Simulation summary

Crystal, Case, Functional, Remark, ν_anh (Morse estimate) [cm^-1]
amorphous InGaZnO4 with 6.9 OH/nm², "band of the O-H stretch of hydrogen-bonded OH bonded to Ga and In (the higher in wavenumber of 2 such; one mode per cell) at the reacting site after the step O-H* + WF6 → O-WF5* + HF, simulation cell of 1.2 nm²", r²SCAN+rVV10, "such values missed their lab check in r2SCAN+rVV10; one small patch, and a learned potential made the glass; the product may have lower forms; rough for a hydrogen-bonded group", 3435
(101) surface of α-cristobalite SiO2 with 4.9 Q³ silanols/nm², "band of the O-H stretch of hydrogen-bonded OH bonded to Si (2 modes per cell) at the reacting site before the step Hf-O-H* + InMe3 → Hf-O-InMe2* + CH4 (earlier: HfCl4 binds at O-H and loses Cl as HCl, then H2O replaces the grafted group's Cl with OH, releasing HCl (three times)), simulation cell of 1.6 nm²", r²SCAN+rVV10, such values missed their lab check in r2SCAN+rVV10; rough for a hydrogen-bonded group, 3072
"hydroxylated α-Al2O3(0001), with 15.3 bridging OH per nm²", "band of the O-H stretch of hydrogen-bonded OH bonded to two Al and Ru (the higher in wavenumber of 2 such; one mode per cell) at the reacting site after the step O-H* + RuCp2 → O-Ru(C5H5)* + CpH, 1.4 nm² cell", r²SCAN+rVV10, such values missed their lab check in r2SCAN+rVV10; the product may have lower forms; rough for a hydrogen-bonded group, 3432
hydroxyl-terminated monoclinic HfO2(-111) with 2.3 terminal and 2.3 bridged OH per nm², "band of the O-H stretch of hydrogen-bonded OH bonded to two Hf (the higher in wavenumber of 2 such; one mode per cell) at the reacting site before the step O-H* + O-MoO2Cl* → (O)2MoO2* + HCl (earlier: MoO2Cl2 binds at O-H and loses Cl as HCl), simulation cell of 1.3 nm²", r²SCAN+rVV10, "such values missed their lab check in r2SCAN+rVV10; other bonds also changed, which the equation doesn't show; rough for a hydrogen-bonded group", 3468